Relaxed structures from a DFT study of W on Si's site at the threading edge (a-type) dislocation in SiC (P63mc)

They can include metastable forms and reference structures, such as a clean host or a free molecule. Learned potentials proposed many of the starting structures, and made any amorphous part.

The defect in the dipole's cell (C240Si239W, charge -2), relaxed in r2SCAN:
480
Lattice="13.9724 -16.1839 0.0157 16.7774 16.1839 -0.0009 0 0 10.0766" pbc="T T T"
Si 18.234 -8.57 0.013
Si 21.332 -8.535 0.017
Si 19.747 -5.738 0.028
Si 22.865 -5.719 0.032
Si 3 -3.275 0.006
Si 8.897 -3.327 0.008
Si 24.542 -3.029 0.039
Si 26.486 -0.394 0.037
Si 29.587 -0.437 0.019
Si 4.053 2.109 0.012
Si 7.655 2.102 0.022
Si 25.467 2.326 0.013
Si 28.492 2.26 0.014
Si 9.014 4.917 0.001
Si 10.472 7.698 0.001
Si 12.031 10.418 0.004
Si 16.8 13.045 0.004
Si 13.728 13.086 0.008
Si 21.271 -2.878 0.079
Si 4.797 -0.777 0.078
Si 7.103 -0.8 0.11
Si 19.164 -0.281 0.074
Si 23.301 -0.274 0.125
C 5.949 -3.477 1.849
C 16.871 2.379 1.844
C 19.736 2.583 1.809
C 22.652 2.563 1.834
C 14.851 -13.966 1.903
C 13.502 -11.272 1.9
C 16.632 -11.315 1.91
C 10.441 -11.235 1.891
C 9.004 -8.581 1.882
C 12.04 -8.598 1.893
C 15.115 -8.591 1.902
C 18.228 -8.572 1.911
C 21.33 -8.537 1.915
C 7.48 -6.007 1.875
C 10.5 -5.954 1.887
C 13.524 -5.903 1.896
C 16.606 -5.854 1.902
C 19.734 -5.743 1.925
C 22.872 -5.72 1.924
C 8.896 -3.356 1.885
C 3.013 -3.27 1.888
C 11.841 -3.22 1.894
C 14.869 -3.168 1.896
C 17.982 -3.074 1.901
C 24.572 -3.042 1.931
C 7.276 -0.753 1.939
C 4.665 -0.69 1.926
C 1.831 -0.496 1.878
C 10.021 -0.539 1.883
C 12.957 -0.455 1.884
C 15.957 -0.397 1.877
C 26.534 -0.401 1.918
C 29.59 -0.442 1.905
C 18.991 -0.236 1.936
C 4.115 2.093 1.898
C 7.517 2.061 1.904
C 10.785 2.219 1.89
C 13.889 2.297 1.874
C 25.522 2.346 1.889
C 28.526 2.258 1.898
C 5.824 4.815 1.895
C 8.981 4.891 1.902
C 12.107 4.979 1.888
C 15.165 5.031 1.873
C 18.158 5.107 1.859
C 21.185 5.141 1.866
C 24.213 5.057 1.874
C 10.464 7.686 1.897
C 13.56 7.703 1.886
C 16.608 7.717 1.877
C 19.647 7.691 1.872
C 22.723 7.652 1.874
C 21.194 10.214 1.872
C 18.17 10.328 1.881
C 12.04 10.403 1.897
C 15.129 10.379 1.887
C 16.808 13.03 1.89
C 13.747 13.068 1.898
C 21.246 -2.885 1.96
C 23.455 -0.203 1.978
Si 13.212 -14.859 2.532
Si 11.924 -12.157 2.528
Si 15.021 -12.183 2.526
Si 10.503 -9.483 2.525
Si 13.566 -9.492 2.527
Si 16.671 -9.495 2.529
Si 19.79 -9.504 2.529
Si 8.999 -6.853 2.522
Si 5.943 -6.821 2.519
Si 12.027 -6.832 2.525
Si 15.09 -6.787 2.527
Si 18.206 -6.715 2.533
Si 21.313 -6.661 2.538
Si 4.44 -4.255 2.515
Si 7.448 -4.294 2.515
Si 10.414 -4.205 2.522
Si 13.403 -4.115 2.524
Si 16.494 -4.04 2.526
Si 26.098 -3.982 2.546
Si 19.699 -3.836 2.544
Si 5.964 -1.78 2.511
Si 8.715 -1.609 2.521
Si 3.181 -1.51 2.534
Si 11.563 -1.433 2.518
Si 14.548 -1.374 2.514
Si 17.612 -1.279 2.511
Si 27.989 -1.338 2.54
Si 5.735 0.959 2.467
Si 9.299 1.188 2.503
Si 2.375 1.252 2.507
Si 12.452 1.322 2.508
Si 15.491 1.379 2.501
Si 26.927 1.367 2.533
Si 18.43 1.51 2.483
Si 23.955 1.486 2.526
Si 21.19 1.725 2.497
Si 4.216 3.912 2.502
Si 7.428 3.899 2.501
Si 10.6 4.024 2.508
Si 13.691 4.086 2.506
Si 16.712 4.14 2.496
Si 25.661 4.091 2.523
Si 22.675 4.246 2.515
Si 19.685 4.268 2.499
Si 8.927 6.733 2.518
Si 12.032 6.785 2.516
Si 15.1 6.804 2.511
Si 18.126 6.832 2.509
Si 21.179 6.843 2.515
Si 24.239 6.774 2.518
Si 19.658 9.409 2.517
Si 10.455 9.523 2.524
Si 13.572 9.492 2.519
Si 16.631 9.468 2.517
Si 18.256 12.075 2.521
Si 15.239 12.151 2.523
Si 17.055 14.805 2.52
Si 22.867 -3.829 2.559
Si 24.846 -1.251 2.56
W 21.001 -0.632 3.027
C 5.95 -1.867 4.328
C 21.157 1.592 4.31
C 13.265 -14.864 4.432
C 11.946 -12.166 4.424
C 15.039 -12.187 4.427
C 10.508 -9.496 4.416
C 13.572 -9.5 4.423
C 16.675 -9.497 4.431
C 19.791 -9.52 4.439
C 8.999 -6.869 4.406
C 5.94 -6.831 4.4
C 12.022 -6.847 4.416
C 15.082 -6.796 4.427
C 18.206 -6.72 4.442
C 21.319 -6.684 4.448
C 4.436 -4.282 4.387
C 7.449 -4.325 4.391
C 10.407 -4.233 4.405
C 13.378 -4.134 4.418
C 16.473 -4.054 4.43
C 26.153 -4.013 4.447
C 8.742 -1.688 4.401
C 3.227 -1.531 4.409
C 11.519 -1.461 4.413
C 14.491 -1.398 4.41
C 28.063 -1.356 4.436
C 17.534 -1.299 4.397
C 24.997 -1.309 4.448
C 5.667 1.046 4.415
C 9.266 1.182 4.42
C 2.412 1.256 4.419
C 12.39 1.308 4.413
C 15.422 1.361 4.4
C 24.006 1.433 4.421
C 26.986 1.352 4.429
C 18.339 1.538 4.366
C 4.218 3.921 4.413
C 7.416 3.871 4.415
C 10.583 4.009 4.413
C 13.667 4.069 4.406
C 16.685 4.137 4.394
C 25.673 4.07 4.419
C 22.674 4.204 4.395
C 19.678 4.253 4.379
C 8.922 6.712 4.422
C 12.031 6.766 4.416
C 15.096 6.795 4.406
C 18.124 6.824 4.394
C 21.179 6.833 4.393
C 24.237 6.761 4.404
C 19.658 9.398 4.396
C 10.48 9.482 4.43
C 13.589 9.476 4.418
C 16.641 9.46 4.405
C 15.275 12.137 4.415
C 18.279 12.065 4.402
C 17.113 14.788 4.416
C 22.977 -3.954 4.469
C 19.71 -3.834 4.461
C 21.998 -1.309 4.548
Si 19.001 -0.187 4.84
Si 10.442 -11.258 5.047
Si 13.51 -11.282 5.046
Si 16.637 -11.316 5.043
Si 8.997 -8.603 5.042
Si 12.038 -8.612 5.045
Si 15.115 -8.595 5.046
Si 18.233 -8.57 5.05
Si 7.475 -6.03 5.041
Si 10.492 -5.976 5.043
Si 13.515 -5.914 5.044
Si 16.602 -5.851 5.049
Si 5.946 -3.522 5.046
Si 8.888 -3.414 5.047
Si 3.039 -3.286 5.035
Si 11.817 -3.238 5.04
Si 14.845 -3.173 5.038
Si 17.972 -3.045 5.045
Si 4.782 -0.706 5.002
Si 12.906 -0.473 5.04
Si 15.925 -0.419 5.025
Si 7.51 2.021 5.038
Si 4.112 2.108 5.023
Si 10.763 2.21 5.035
Si 13.861 2.273 5.03
Si 16.842 2.362 5.023
Si 22.593 2.428 5.009
Si 19.757 2.495 4.988
Si 5.822 4.808 5.032
Si 8.975 4.87 5.028
Si 12.101 4.961 5.03
Si 15.158 5.015 5.026
Si 24.198 5.016 5.039
Si 18.161 5.076 5.022
Si 21.182 5.098 5.018
Si 22.717 7.631 5.036
Si 10.471 7.664 5.036
Si 13.565 7.688 5.034
Si 16.614 7.701 5.031
Si 19.649 7.671 5.03
Si 21.191 10.195 5.037
Si 18.181 10.316 5.034
Si 12.061 10.384 5.043
Si 15.146 10.368 5.038
Si 16.842 13.02 5.039
Si 13.789 13.059 5.042
Si 14.877 -13.972 5.05
Si 21.33 -8.542 5.052
Si 22.903 -5.762 5.061
Si 19.751 -5.724 5.057
Si 24.635 -3.072 5.068
Si 21.438 -2.967 5.116
Si 7.255 -1.006 5.093
Si 9.959 -0.558 5.061
Si 1.908 -0.505 5.059
Si 29.652 -0.453 5.059
Si 26.599 -0.42 5.059
Si 23.534 -0.338 5.051
Si 28.552 2.241 5.053
Si 25.527 2.294 5.057
C 18.974 -0.331 6.807
C 14.869 -13.966 6.945
C 13.507 -11.269 6.937
C 16.63 -11.308 6.938
C 10.445 -11.242 6.932
C 9.006 -8.574 6.922
C 12.04 -8.593 6.932
C 15.115 -8.587 6.939
C 18.233 -8.578 6.949
C 7.481 -5.997 6.915
C 10.491 -5.942 6.925
C 13.517 -5.897 6.934
C 16.607 -5.851 6.945
C 5.948 -3.499 6.907
C 3.034 -3.281 6.905
C 8.864 -3.346 6.914
C 11.81 -3.215 6.925
C 14.853 -3.166 6.93
C 17.99 -3.075 6.944
C 5.126 -0.785 6.876
C 6.767 -0.807 6.889
C 2.033 -0.509 6.941
C 9.804 -0.545 6.939
C 12.871 -0.464 6.928
C 15.915 -0.418 6.916
C 29.679 -0.448 6.948
C 23.576 -0.327 6.945
C 4.11 2.113 6.927
C 7.59 2.091 6.935
C 10.801 2.23 6.93
C 13.884 2.289 6.921
C 16.879 2.346 6.908
C 25.533 2.308 6.941
C 28.549 2.252 6.942
C 22.64 2.543 6.884
C 19.76 2.561 6.868
C 5.833 4.797 6.934
C 8.998 4.902 6.924
C 12.115 4.984 6.923
C 15.171 5.025 6.914
C 18.165 5.108 6.9
C 24.212 5.061 6.915
C 21.186 5.169 6.888
C 10.47 7.683 6.933
C 13.567 7.703 6.926
C 16.614 7.721 6.915
C 19.646 7.706 6.907
C 22.723 7.671 6.911
C 21.192 10.222 6.911
C 18.177 10.335 6.914
C 12.049 10.4 6.939
C 15.141 10.385 6.926
C 16.841 13.033 6.923
C 13.772 13.069 6.933
C 21.333 -8.547 6.952
C 19.746 -5.746 6.959
C 22.876 -5.737 6.966
C 24.59 -3.058 6.97
C 21.303 -2.9 7.007
C 26.606 -0.412 6.953
Si 4.572 -2.494 7.546
Si 19.507 -2.06 7.546
Si 17.349 0.562 7.519
Si 20.128 0.864 7.514
Si 15.34 3.242 7.547
Si 18.27 3.366 7.53
Si 21.2 3.465 7.531
Si 16.651 5.963 7.547
Si 19.663 5.983 7.547
Si 16.523 -13.11 7.571
Si 13.357 -13.047 7.572
Si 11.991 -10.366 7.567
Si 15.083 -10.388 7.567
Si 18.23 -10.429 7.569
Si 8.965 -10.312 7.563
Si 7.487 -7.714 7.56
Si 10.521 -7.699 7.564
Si 13.567 -7.687 7.565
Si 16.66 -7.668 7.568
Si 19.774 -7.606 7.574
Si 22.876 -7.58 7.581
Si 5.952 -5.184 7.562
Si 8.959 -5.093 7.566
Si 11.966 -5 7.562
Si 15.021 -4.962 7.563
Si 18.13 -4.882 7.568
Si 24.478 -4.856 7.585
Si 21.303 -4.77 7.606
Si 7.335 -2.543 7.568
Si 10.243 -2.326 7.562
Si 13.257 -2.254 7.557
Si 16.33 -2.199 7.556
Si 26.243 -2.184 7.584
Si 23.061 -2.065 7.611
Si 3.752 0.34 7.568
Si 8.088 0.338 7.584
Si 0.556 0.446 7.564
Si 11.24 0.453 7.564
Si 14.311 0.508 7.553
Si 25.16 0.543 7.598
Si 28.206 0.482 7.581
Si 22.343 0.849 7.561
Si 5.843 2.929 7.57
Si 9.134 3.095 7.556
Si 12.292 3.191 7.553
Si 27.076 3.177 7.573
Si 24.133 3.325 7.552
Si 7.392 5.779 7.556
Si 10.527 5.865 7.555
Si 13.623 5.914 7.551
Si 22.715 5.951 7.554
Si 21.186 8.506 7.555
Si 12.02 8.601 7.559
Si 15.098 8.611 7.554
Si 18.141 8.588 7.552
Si 19.722 11.156 7.555
Si 13.626 11.29 7.561
Si 16.697 11.262 7.556
Si 18.415 13.901 7.557
Si 15.371 13.962 7.56
C 8.96 -10.299 9.444
C 7.492 -7.693 9.441
C 5.956 -5.151 9.433
C 8.976 -5.073 9.449
C 4.515 -2.48 9.428
C 7.392 -2.502 9.436
C 3.563 0.369 9.436
C 8.28 0.376 9.442
C 11.341 0.477 9.446
C 14.389 0.53 9.443
C 17.457 0.595 9.427
C 20.404 0.878 9.422
C 22.035 0.866 9.448
C 15.372 3.27 9.431
C 24.11 3.34 9.42
C 18.299 3.387 9.397
C 21.205 3.528 9.396
C 13.632 5.93 9.446
C 16.658 5.978 9.432
C 19.665 6.011 9.426
C 22.722 5.978 9.431
C 21.192 8.524 9.436
C 15.094 8.622 9.447
C 18.137 8.601 9.439
C 19.709 11.165 9.444
C 18.367 13.913 9.448
C 14.433 -15.723 9.463
C 16.496 -13.101 9.474
C 13.326 -13.034 9.466
C 11.983 -10.353 9.458
C 15.075 -10.381 9.468
C 18.23 -10.434 9.476
C 10.525 -7.688 9.451
C 13.569 -7.676 9.462
C 16.664 -7.666 9.47
C 19.772 -7.605 9.48
C 22.874 -7.578 9.484
C 11.98 -4.983 9.457
C 15.036 -4.951 9.462
C 18.14 -4.879 9.471
C 21.299 -4.774 9.505
C 24.463 -4.846 9.487
C 10.291 -2.302 9.452
C 13.301 -2.237 9.455
C 16.372 -2.188 9.458
C 26.195 -2.176 9.484
C 19.55 -2.062 9.476
C 22.997 -2.066 9.523
C 28.127 0.496 9.471
C 25.032 0.567 9.489
C 5.847 2.885 9.467
C 9.163 3.111 9.463
C 12.326 3.211 9.45
C 27.046 3.196 9.457
C 7.392 5.776 9.463
C 10.535 5.876 9.459
C 12.016 8.611 9.458
C 13.609 11.3 9.458
C 16.681 11.274 9.45
C 15.325 13.971 9.456
Si 16.948 2.363 10.045
Si 19.819 2.559 10.039
Si 14.816 -13.961 10.09
Si 13.487 -11.261 10.087
Si 16.615 -11.303 10.089
Si 10.424 -11.232 10.084
Si 8.999 -8.567 10.081
Si 12.037 -8.585 10.083
Si 15.114 -8.578 10.085
Si 7.481 -5.976 10.08
Si 10.502 -5.934 10.082
Si 13.532 -5.882 10.082
Si 16.622 -5.835 10.084
Si 5.947 -3.436 10.064
Si 11.849 -3.195 10.083
Si 14.894 -3.144 10.081
Si 18.027 -3.05 10.085
Si 1.898 -0.497 10.072
Si 9.945 -0.52 10.08
Si 12.965 -0.443 10.076
Si 16.028 -0.388 10.07
Si 10.859 2.245 10.075
Si 13.947 2.305 10.066
Si 22.581 2.548 10.062
Si 5.834 4.798 10.072
Si 12.136 4.998 10.072
Si 15.193 5.037 10.063
Si 18.188 5.108 10.06
Si 24.193 5.058 10.075
Si 21.188 5.184 10.073
Si 13.569 7.715 10.073
Si 16.617 7.724 10.07
Si 19.649 7.717 10.072
Si 22.726 7.679 10.075
Si 21.196 10.24 10.076
Si 18.165 10.339 10.076
Si 15.125 10.394 10.076

The defect in the dipole's cell (C240Si239W, charge +2), relaxed in r2SCAN:
480
Lattice="13.9724 -16.1839 0.0157 16.7774 16.1839 -0.0009 0 0 10.0766" pbc="T T T"
Si 3.004 -3.272 0.006
Si 8.898 -3.328 0.01
Si 11.846 -3.199 0.01
Si 14.886 -3.154 0.008
Si 9.944 -0.522 0.009
Si 12.96 -0.449 0.011
Si 16.019 -0.399 0.02
Si 26.497 -0.405 0.012
Si 23.319 -0.283 0.017
Si 4.052 2.108 0.013
Si 7.653 2.1 0.026
Si 10.853 2.244 0.008
Si 13.937 2.308 0.008
Si 9.013 4.916 0.005
Si 12.133 4.999 0.004
Si 16.808 13.044 0
Si 4.8 -0.775 0.078
Si 7.107 -0.799 0.112
Si 19.179 -0.281 0.076
C 5.953 -3.475 1.849
C 22.657 2.545 1.825
C 19.733 2.571 1.83
C 14.849 -13.967 1.9
C 13.501 -11.275 1.898
C 16.633 -11.314 1.909
C 10.439 -11.244 1.887
C 9.006 -8.585 1.881
C 12.041 -8.602 1.892
C 15.117 -8.592 1.901
C 18.233 -8.567 1.907
C 21.332 -8.531 1.911
C 7.482 -6.008 1.875
C 10.503 -5.957 1.887
C 13.527 -5.905 1.897
C 16.61 -5.851 1.9
C 19.747 -5.73 1.909
C 22.878 -5.719 1.905
C 8.901 -3.358 1.886
C 3.015 -3.269 1.887
C 11.849 -3.222 1.898
C 14.879 -3.17 1.902
C 18.001 -3.073 1.904
C 24.59 -3.053 1.901
C 21.297 -2.876 1.885
C 7.285 -0.75 1.941
C 4.668 -0.686 1.927
C 1.828 -0.495 1.876
C 10.033 -0.541 1.889
C 12.979 -0.458 1.897
C 16.008 -0.406 1.908
C 26.506 -0.406 1.904
C 29.578 -0.444 1.899
C 23.35 -0.264 1.949
C 4.114 2.094 1.898
C 7.517 2.063 1.907
C 10.788 2.217 1.899
C 13.895 2.294 1.892
C 25.517 2.324 1.877
C 28.522 2.253 1.891
C 16.886 2.365 1.878
C 5.825 4.818 1.896
C 8.983 4.893 1.905
C 12.108 4.979 1.896
C 15.169 5.026 1.888
C 24.216 5.05 1.87
C 18.16 5.101 1.873
C 21.185 5.134 1.872
C 22.724 7.649 1.874
C 10.465 7.688 1.895
C 13.563 7.7 1.889
C 16.611 7.714 1.882
C 19.649 7.689 1.876
C 21.196 10.213 1.873
C 18.172 10.327 1.882
C 12.046 10.399 1.888
C 15.132 10.378 1.885
C 16.81 13.03 1.887
C 13.752 13.066 1.887
C 19.119 -0.244 1.98
Si 13.219 -14.86 2.527
Si 11.93 -12.157 2.525
Si 15.024 -12.185 2.525
Si 10.506 -9.484 2.523
Si 13.566 -9.495 2.527
Si 16.67 -9.498 2.528
Si 19.789 -9.51 2.528
Si 9.001 -6.852 2.522
Si 5.945 -6.816 2.52
Si 12.026 -6.836 2.525
Si 15.086 -6.793 2.527
Si 18.2 -6.724 2.528
Si 21.317 -6.674 2.53
Si 4.444 -4.251 2.515
Si 7.45 -4.292 2.516
Si 10.415 -4.207 2.524
Si 13.4 -4.122 2.527
Si 16.486 -4.051 2.527
Si 26.129 -3.996 2.531
Si 19.672 -3.875 2.532
Si 22.946 -3.884 2.538
Si 5.969 -1.776 2.512
Si 8.72 -1.612 2.524
Si 3.184 -1.508 2.534
Si 11.568 -1.438 2.524
Si 14.562 -1.384 2.522
Si 17.677 -1.288 2.52
Si 24.881 -1.287 2.542
Si 27.992 -1.346 2.531
Si 5.731 0.962 2.471
Si 9.292 1.183 2.509
Si 2.377 1.252 2.506
Si 12.445 1.319 2.519
Si 15.484 1.379 2.517
Si 26.942 1.365 2.525
Si 18.437 1.49 2.496
Si 23.97 1.498 2.516
Si 21.185 1.79 2.521
Si 4.215 3.91 2.503
Si 7.426 3.897 2.504
Si 10.597 4.022 2.515
Si 13.686 4.088 2.519
Si 16.711 4.146 2.514
Si 25.667 4.093 2.518
Si 19.684 4.284 2.511
Si 22.682 4.263 2.51
Si 8.929 6.728 2.518
Si 12.034 6.784 2.519
Si 15.103 6.807 2.519
Si 18.129 6.841 2.517
Si 24.242 6.782 2.517
Si 21.182 6.852 2.517
Si 19.662 9.415 2.519
Si 10.472 9.512 2.516
Si 13.583 9.488 2.518
Si 16.637 9.47 2.519
Si 15.252 12.148 2.518
Si 18.263 12.077 2.521
Si 17.056 14.803 2.517
W 21.453 -0.907 2.612
C 5.951 -1.866 4.328
C 21.184 1.766 4.294
C 13.265 -14.867 4.426
C 11.948 -12.169 4.42
C 15.04 -12.188 4.425
C 10.509 -9.498 4.414
C 13.573 -9.502 4.422
C 16.677 -9.498 4.43
C 19.792 -9.52 4.436
C 9 -6.87 4.405
C 5.941 -6.832 4.399
C 12.024 -6.85 4.416
C 15.084 -6.799 4.426
C 18.208 -6.722 4.435
C 21.319 -6.68 4.437
C 4.438 -4.282 4.387
C 7.45 -4.326 4.391
C 10.41 -4.236 4.406
C 13.382 -4.138 4.421
C 16.477 -4.058 4.432
C 26.145 -4.007 4.433
C 22.947 -3.9 4.445
C 19.708 -3.841 4.442
C 8.744 -1.691 4.404
C 3.227 -1.531 4.407
C 11.52 -1.467 4.418
C 14.491 -1.411 4.418
C 28.05 -1.36 4.424
C 17.564 -1.337 4.405
C 24.957 -1.306 4.42
C 21.829 -1.172 4.407
C 5.67 1.05 4.417
C 9.265 1.181 4.426
C 2.413 1.256 4.418
C 12.39 1.307 4.424
C 26.986 1.35 4.418
C 15.42 1.37 4.421
C 24.008 1.443 4.402
C 18.339 1.528 4.406
C 4.219 3.921 4.413
C 7.416 3.871 4.418
C 10.582 4.01 4.419
C 13.664 4.074 4.419
C 16.686 4.139 4.413
C 25.675 4.068 4.413
C 19.677 4.248 4.392
C 22.68 4.224 4.388
C 8.922 6.714 4.421
C 12.027 6.773 4.419
C 15.096 6.796 4.414
C 18.127 6.822 4.401
C 21.177 6.832 4.395
C 24.238 6.763 4.401
C 19.659 9.398 4.397
C 10.471 9.501 4.42
C 13.587 9.479 4.415
C 16.643 9.458 4.406
C 15.274 12.136 4.41
C 18.28 12.064 4.4
C 17.11 14.786 4.411
Si 14.885 -13.972 5.049
Si 10.455 -11.253 5.045
Si 13.517 -11.283 5.045
Si 16.64 -11.32 5.042
Si 9.005 -8.597 5.043
Si 12.043 -8.613 5.045
Si 15.116 -8.601 5.046
Si 18.233 -8.584 5.048
Si 21.33 -8.556 5.05
Si 7.477 -6.028 5.042
Si 10.494 -5.977 5.044
Si 13.513 -5.92 5.046
Si 16.597 -5.867 5.049
Si 5.948 -3.521 5.046
Si 8.888 -3.416 5.05
Si 3.042 -3.284 5.035
Si 11.813 -3.242 5.046
Si 14.838 -3.188 5.049
Si 4.784 -0.706 5.003
Si 26.61 -0.411 5.049
Si 23.564 -0.282 5.036
Si 7.5 2.018 5.041
Si 4.114 2.107 5.024
Si 10.749 2.211 5.043
Si 28.567 2.245 5.049
Si 13.835 2.288 5.05
Si 22.66 2.49 5.041
Si 5.822 4.801 5.033
Si 8.969 4.865 5.031
Si 12.089 4.966 5.039
Si 15.144 5.025 5.043
Si 24.221 5.035 5.042
Si 18.151 5.092 5.043
Si 21.184 5.116 5.03
Si 22.72 7.639 5.038
Si 10.464 7.665 5.036
Si 13.562 7.691 5.038
Si 16.612 7.706 5.038
Si 19.65 7.681 5.037
Si 21.194 10.2 5.039
Si 18.184 10.32 5.036
Si 12.063 10.384 5.037
Si 15.149 10.368 5.037
Si 16.847 13.02 5.037
Si 13.796 13.056 5.036
Si 19.747 -5.76 5.05
Si 22.892 -5.763 5.052
Si 17.969 -3.095 5.059
Si 24.641 -3.074 5.058
Si 21.365 -2.987 5.077
Si 7.255 -1.012 5.097
Si 9.952 -0.559 5.067
Si 1.912 -0.504 5.058
Si 12.883 -0.469 5.054
Si 29.658 -0.451 5.055
Si 15.838 -0.387 5.064
Si 18.596 -0.104 5.144
Si 25.557 2.308 5.051
Si 16.802 2.394 5.062
Si 19.729 2.525 5.052
C 14.868 -13.968 6.943
C 13.507 -11.271 6.934
C 16.63 -11.31 6.938
C 10.444 -11.244 6.929
C 9.007 -8.574 6.921
C 12.04 -8.595 6.931
C 15.115 -8.589 6.938
C 18.233 -8.579 6.946
C 21.333 -8.546 6.949
C 7.483 -5.996 6.915
C 10.493 -5.944 6.925
C 13.518 -5.899 6.935
C 16.608 -5.854 6.944
C 19.745 -5.746 6.947
C 22.874 -5.728 6.949
C 5.949 -3.498 6.907
C 3.036 -3.281 6.904
C 8.866 -3.347 6.915
C 11.811 -3.218 6.929
C 14.855 -3.169 6.937
C 17.992 -3.081 6.947
C 24.59 -3.059 6.949
C 5.127 -0.784 6.877
C 6.766 -0.806 6.891
C 2.032 -0.51 6.939
C 9.803 -0.546 6.944
C 12.868 -0.466 6.938
C 29.674 -0.452 6.942
C 15.907 -0.412 6.943
C 26.593 -0.418 6.937
C 18.94 -0.321 6.906
C 23.54 -0.331 6.901
C 4.111 2.113 6.928
C 7.587 2.092 6.939
C 10.798 2.231 6.939
C 28.546 2.248 6.937
C 13.88 2.293 6.94
C 25.527 2.306 6.933
C 16.872 2.357 6.942
C 19.751 2.568 6.901
C 22.641 2.552 6.89
C 5.833 4.797 6.935
C 8.997 4.903 6.927
C 12.112 4.987 6.931
C 15.169 5.03 6.929
C 18.164 5.112 6.916
C 24.213 5.062 6.915
C 21.185 5.173 6.894
C 10.468 7.688 6.931
C 13.567 7.705 6.928
C 16.615 7.723 6.92
C 19.647 7.708 6.911
C 22.724 7.672 6.912
C 21.194 10.223 6.911
C 18.179 10.336 6.915
C 12.049 10.401 6.93
C 15.143 10.384 6.924
C 16.842 13.032 6.919
C 13.773 13.067 6.924
C 21.294 -2.865 6.957
Si 4.574 -2.493 7.546
Si 22.335 0.861 7.536
Si 21.202 3.487 7.543
Si 16.526 -13.112 7.571
Si 13.364 -13.047 7.569
Si 11.997 -10.365 7.565
Si 15.085 -10.392 7.567
Si 18.23 -10.436 7.569
Si 8.974 -10.304 7.562
Si 7.491 -7.708 7.561
Si 10.524 -7.698 7.564
Si 13.567 -7.691 7.566
Si 16.658 -7.678 7.568
Si 19.773 -7.622 7.57
Si 22.874 -7.59 7.572
Si 5.954 -5.18 7.563
Si 8.96 -5.092 7.567
Si 11.964 -5.003 7.564
Si 15.016 -4.971 7.566
Si 18.123 -4.901 7.567
Si 24.486 -4.864 7.568
Si 21.302 -4.79 7.57
Si 7.336 -2.543 7.57
Si 10.24 -2.328 7.566
Si 13.248 -2.258 7.566
Si 16.316 -2.209 7.57
Si 26.256 -2.191 7.568
Si 19.494 -2.088 7.559
Si 23.07 -2.08 7.564
Si 3.755 0.34 7.568
Si 8.084 0.338 7.589
Si 0.561 0.446 7.562
Si 11.227 0.454 7.574
Si 14.28 0.516 7.58
Si 25.165 0.547 7.57
Si 28.213 0.483 7.572
Si 17.275 0.604 7.606
Si 20.115 0.89 7.554
Si 5.841 2.925 7.572
Si 9.126 3.093 7.562
Si 12.277 3.196 7.566
Si 27.087 3.181 7.568
Si 15.318 3.26 7.575
Si 24.146 3.339 7.555
Si 18.256 3.389 7.562
Si 7.389 5.771 7.557
Si 10.52 5.864 7.558
Si 13.615 5.92 7.561
Si 16.644 5.975 7.56
Si 19.662 5.998 7.557
Si 22.72 5.964 7.557
Si 21.189 8.514 7.558
Si 12.02 8.599 7.557
Si 15.098 8.614 7.557
Si 18.142 8.595 7.556
Si 19.725 11.16 7.556
Si 13.633 11.286 7.555
Si 16.702 11.264 7.555
Si 18.421 13.902 7.556
Si 15.38 13.96 7.554
C 8.962 -10.301 9.442
C 7.493 -7.694 9.441
C 5.959 -5.15 9.434
C 8.978 -5.074 9.45
C 4.517 -2.478 9.428
C 7.396 -2.5 9.437
C 3.561 0.369 9.436
C 8.286 0.378 9.445
C 20.414 0.881 9.437
C 22.038 0.871 9.423
C 24.113 3.339 9.419
C 18.298 3.386 9.424
C 21.204 3.529 9.406
C 16.659 5.977 9.444
C 19.665 6.011 9.434
C 22.723 5.977 9.433
C 21.194 8.523 9.438
C 15.096 8.621 9.449
C 18.138 8.601 9.443
C 19.711 11.165 9.444
C 16.683 11.273 9.449
C 18.367 13.913 9.446
C 15.326 13.969 9.449
C 14.428 -15.725 9.461
C 16.494 -13.102 9.474
C 13.322 -13.038 9.463
C 11.982 -10.357 9.457
C 15.074 -10.383 9.467
C 18.23 -10.432 9.475
C 10.526 -7.69 9.451
C 13.57 -7.679 9.462
C 16.664 -7.667 9.469
C 19.774 -7.601 9.475
C 22.875 -7.573 9.477
C 11.983 -4.985 9.459
C 15.038 -4.953 9.464
C 18.14 -4.88 9.468
C 21.302 -4.77 9.473
C 24.469 -4.85 9.469
C 10.295 -2.302 9.455
C 13.307 -2.239 9.462
C 16.378 -2.189 9.468
C 26.199 -2.182 9.467
C 19.558 -2.067 9.472
C 23.005 -2.074 9.472
C 11.348 0.476 9.456
C 14.398 0.527 9.466
C 28.117 0.49 9.464
C 17.465 0.591 9.484
C 25.017 0.551 9.472
C 5.847 2.887 9.47
C 9.164 3.112 9.469
C 12.327 3.21 9.463
C 27.043 3.189 9.451
C 15.373 3.268 9.456
C 7.392 5.78 9.464
C 10.535 5.878 9.462
C 13.634 5.929 9.455
C 12.019 8.61 9.455
C 13.612 11.297 9.451
Si 19.818 2.568 10.046
Si 22.588 2.555 10.041
Si 14.819 -13.962 10.088
Si 13.488 -11.263 10.085
Si 16.614 -11.305 10.089
Si 10.428 -11.23 10.08
Si 9.002 -8.563 10.079
Si 12.037 -8.586 10.082
Si 15.11 -8.583 10.085
Si 18.23 -8.577 10.086
Si 21.333 -8.541 10.089
Si 7.483 -5.972 10.08
Si 10.501 -5.934 10.082
Si 13.527 -5.888 10.083
Si 16.613 -5.846 10.082
Si 19.741 -5.75 10.084
Si 22.878 -5.73 10.082
Si 5.95 -3.433 10.064
Si 18.018 -3.065 10.078
Si 24.568 -3.047 10.078
Si 21.287 -2.907 10.051
Si 1.901 -0.498 10.07
Si 29.592 -0.441 10.088
Si 25.476 2.328 10.074
Si 28.498 2.259 10.084
Si 16.938 2.377 10.08
Si 5.832 4.794 10.073
Si 15.19 5.045 10.079
Si 18.187 5.121 10.072
Si 24.2 5.069 10.07
Si 21.19 5.198 10.076
Si 10.477 7.695 10.075
Si 13.573 7.715 10.076
Si 16.62 7.731 10.076
Si 19.652 7.726 10.076
Si 22.729 7.687 10.076
Si 21.199 10.246 10.077
Si 18.17 10.343 10.077
Si 12.045 10.409 10.07
Si 15.134 10.393 10.074
Si 13.744 13.078 10.072
